Calculated properties

## Sb<sub>2</sub>Po<sub>3</sub> (R-3m)
r²SCAN+D4 results
magnetic moment per atom: 0.00 μB/atom

## NaFeS<sub>2</sub> (P-4m2)
r²SCAN+rVV10 results
magnetic moment per atom: 0.00 μB/atom

## Zr6TlB10Bi (P3m1)
r²SCAN+rVV10 results
magnetic moment per atom: 0.00 μB/atom

## MgAl<sub>4</sub>As<sub>4</sub>Te (P2<sub>1</sub>)
r2SCAN results
magnetic moment per atom: 0.00 μB/atom

## chalcopyrite AGSe
r2SCAN results
magnetic moment per atom: 0.00 μB/atom

## Sr<sub>4</sub>ON<sub>2</sub> (P2/m)
r2SCAN results
remark: the magnetic order is undecided
magnetic moment per atom: 0.01 μB/atom

## KNa3Sr2Te2I4 (C2/m)
r²SCAN+rVV10 results
magnetic moment per atom: 0.00 μB/atom

## Co<sub>4</sub>Ge<sub>3</sub>As (P-1)
r2SCAN results
magnetic moment per atom: 0.00 μB/atom